Crystal; Symmetry; Case; Functional; Remark; Result
ordered Hf0.5Zr0.5O2; Pc, #7; zirconium–oxygen divacancy, on the O site with 1 Hf + 2 Zr neighbours at a mean 2.11 Å, net spin 1 μB at charge -1 and 0 μB at charge -2; DD-r2SCAN; "one charge is never the lowest (negative U); the carrier changes its orbital on the way; such barriers missed their lab check, and real ones can be far lower"; "classical electron capture barrier at charge -1 from the configuration coordinate diagram 1.52 eV; Marcus barrier for electron capture in charge state -1 1.66 eV"
monoclinic hafnia; -; complex formed by a missing Hf atom and a substitutional W impurity at the Hf site, net spin 1 μB at charge -1 and 0 μB at charge -2; HISS; "one charge is never the lowest (negative U); the host also self-traps holes; from an extrapolated curve; such barriers missed their lab check, and real ones can be far lower"; classical activation energy for hole capture at charge -2, from the CC diagram 0.04 eV
alpha-aluminum oxide; R-3c, #167; substitutional Ta impurity at the Al site, net spin 1 μB at charge +1 and 2 μB at charge 0; DD-r2SCAN; such barriers missed their lab check, and real ones can be far lower; "classical electron capture barrier at charge +1 from the configuration coordinate diagram 1.24 eV; Marcus barrier for electron capture in charge state +1 1.21 eV"
β-gallium(III) oxide; -; complex formed by a missing O atom and a substitutional Li impurity at the Ga site, on the Ga site with 4 O neighbours at a mean 1.84 Å and the O site with 3 Ga neighbours at a mean 1.91 Å, net spin 1 μB at charge +1 and 0 μB at charge 0; HISS; "the host also self-traps holes; from an extrapolated curve; such barriers missed their lab check, and real ones can be far lower"; classical activation energy for hole capture at charge 0, from the CC diagram 0.01 eV
carbon (C); Fd-3m, #227; complex formed by a substitutional Mg atom and a substitutional Ge atom, net spin 0 μB at charge 0 and 1 μB at charge -1; r2SCAN meta-GGA; "it has rearranged away from the named sites; the carrier changes its orbital on the way; from an extrapolated curve; such barriers missed their lab check, and real ones can be far lower"; classical electron capture barrier at charge 0 from the configuration coordinate diagram 0.24 eV
c-silicon; -; complex formed by the Cu interstitial and a substitutional Zn atom, net spin 1 μB at charge 0 and 0 μB at charge -1; HISS; "from an extrapolated curve; such barriers missed their lab check, and real ones can be far lower"; classical activation energy for hole capture at charge -1, from the CC diagram 0.40 eV
rutile tin dioxide; -; substitutional vanadium impurity at the Sn site, net spin 1 μB at charge +2 and 0 μB at charge +1; HISS; such barriers missed their lab check, and real ones can be far lower; "classical electron capture barrier at charge +2 from the configuration coordinate diagram 0.84 eV; Marcus barrier for electron capture in charge state +2 0.50 eV; classical activation energy for hole capture at charge +1, from the CC diagram 0.09 eV; ΔE_b for h⁺ capture (Marcus), initial charge state +1 0.07 eV"
hexagonal lanthana; -; substitutional C impurity at the O site, net spin 2 μB at charge 0 and 1 μB at charge -1; DD-r2SCAN; such barriers missed their lab check, and real ones can be far lower; "classical electron capture barrier at charge 0 from the configuration coordinate diagram 0.96 eV; Marcus barrier for electron capture in charge state 0 0.97 eV"